formula	case	method	remark	H–F separation at the saddle point for the bond that forms [Å]	W–H separation at the saddle point for the bond that forms [Å]	H-H distance at the transition state, for a bond that the reaction breaks [Å]	dTS(W–F) of the bond cleaved in the reaction [Å]	lower limit of the transition-state imaginary frequency [cm-1]	ZPE correction to the transition-state energy, relative to the separated reactants [eV]
surface-methylated a-SiO2 mimicking SiOCH (per nm²: 2.8 Si-CH3, 1.4 OH) with O-WF5* grafted by reaction of WF6 at O-H* (byproduct HF)	reaction WF5* + H2 → WHF4* + HF, 1.45 nm² supercell	r²SCAN+rVV10	one patch of a glass that a learned potential made; the slab may have a lower form	1.14	1.86	1.01	2.20	581	0.14